| Crystal | Space group | Functional | Remark | Formation energy referenced to the Cmcm phases of BaSe3 and CaSe3 [meV per atom] |
|---|---|---|---|---|
| BaCaSe6 | Amm2, orthorhombic | HSE12s | doubtful: the cell and its end members may not have kept one structure | 23.18 |